Calculated properties

MACE-MPA-0 (machine-learned potential) run on TaW2Mo2C5 (space group P3m1) (remark: without LO-TO splitting) finished: highest-frequency Γ mode without LO–TO splitting = 621 1/cm
r²SCAN run on wurtzite CdSe (space group P63mc), +1.6% biaxial strain in the (11-20) plane (remark: without LO-TO splitting) finished: highest-frequency Γ mode without LO–TO splitting = 179 1/cm
GGA-PBEsol run on calcium ruthenium nickel oxide CaRuNiO6 (space group P312), with the lattice vectors of BaRuNiO6 finished: lowest Γ-point phonon frequency excluding acoustic modes (imaginary reported as negative) = 34.11 1/cm
r2SCAN+D3(BJ)-ATM run on zirconium hafnium aluminum carbide ZrHfAlC (space group P-3m1) finished: V/N = 17 Å^3/atom
r²SCAN run on Zr2RuZn intermetallic (space group P4/mmm) finished: V/N = 18 Å^3/atom
PET-OMAD-S (machine-learned potential) run on LaRuIrP2 (space group I-4m2) finished: single-crystal elastic constant C44 = 20.09 GPa, Hill-averaged Poisson ratio = 0.302, polycrystalline longitudinal elastic wave velocity v_l = 4.095 km s⁻¹, shear sound speed (polycrystalline) = 2.181 km s⁻¹, θ_D from elastic constants = 281.8 K
r²SCAN run on Sr2Sn4SbAs3 (space group Cm) finished: mean nearest-neighbour (NN) distance of antimony for a coordination number of 6 = 3.117 Å, mean nearest-neighbour (NN) distance of arsenic for a coordination number of 6 = 2.995 Å
HSE run on rubidium lead cadmium sulfide Rb2PbCd2S4 (space group C2/m) finished: lowest Γ-point phonon frequency excluding acoustic modes (imaginary reported as negative) = 22.64 1/cm
r²SCAN run on ordered Ga0.6In0.4Bi (space group I-4m2), ε_biax = +2.4% in the (100) plane finished: unit-cell parameter c = 33.40 Å, density = 6.910 g/cm3, mean NN distance = 2.819 Å, minimum distance from Ga to its nearest neighbors = 2.784 Å, maximum distance from Ga to its first-shell neighbors = 2.821 Å, ε_⊥ (normal to the (100) plane) = -1.748 %
GGA-PBEsol run on YScZnIn (space group F-43m) finished: average DOS within approximately ±0.2 eV of the Fermi level = 0.781 states/eV per atom, mean Fermi speed = 2.816 10⁵ m/s, isotropic shear modulus μ (Hill approximation) = 35.13 GPa, VRH-averaged elastic modulus E = 90.58 GPa, single-crystal elastic constant C11 = 93.17 GPa, single-crystal elastic constant C12 = 60.82 GPa
r2SCAN+D3(BJ)-ATM run on RbGaBr2Cl (space group P-1) (remark: doubtful: it includes the strain energy of another functional's geometry) finished: mixing energy relative to RbGaCl3 and RbGaBr3 in the C2/m structure = -0.922 meV/atom
r²SCAN run on Bi2In2S5O (space group P1), -1.5% biaxial strain in the (010) plane finished: V/N = 23 Å^3/atom